## MgCuAl (Imma), at 5 GPa
EAM (force field) results
remark: without LO-TO splitting
highest optical phonon frequency at Γ: 393 1/cm

## RbCdP (#194)
r²SCAN results
cell volume per atom: 30.1 Å^3/atom

## WMo<sub>3</sub>N<sub>4</sub> (#164)
HSE12s results
calculated E<sub>gap</sub>: 0.00 eV

## Al<sub>3</sub>As<sub>2</sub>Sb (#156), at 4 GPa
HSE06 results
calculated E<sub>gap</sub>: 1.14 eV

## ZnNbCu<sub>4</sub> (#216), on the lattice of MgNbCu4
vdW-DF-cx results
electronic DOS in a window of about ±0.2 eV centered on the Fermi energy: 0.880 states/eV per atom

## YAl2 (P6/mmm), +1% biaxial strain in the (0001) plane
LDA results
remark: without LO-TO splitting
highest optical phonon frequency at Γ: 356 1/cm

## Cs<sub>3</sub>TeO<sub>4</sub>F (#215), +3% biaxial strain in the (111) plane
r²SCAN results
cell volume per atom: 27.2 Å^3/atom

## CaNiMnGe<sub>2</sub> (#119)
r²SCAN results
calculated E<sub>gap</sub>: 0.00 eV

## Zr<sub>2</sub>CuZn (#123)
AM05 results
electronic DOS in a window of about ±0.2 eV centered on the Fermi energy: 0.944 states/eV per atom
average band velocity magnitude at E<sub>F</sub>: 2.551 10⁵ m/s

## TiAg<sub>3</sub> (#194)
LDA results
remark: doubtful: it includes the strain energy of another functional's geometry
E<sub>f</sub>: 0.13 eV per atom

## LiMgPdSn-type MnFeCoSi
PBEsol results
B<sub>0</sub>: 257 GPa

## Zr<sub>3</sub>PtPd<sub>2</sub>Al<sub>3</sub> (#189)
SevenNet-0 (machine-learned potential) results
cell volume per atom: 18.1 Å^3/atom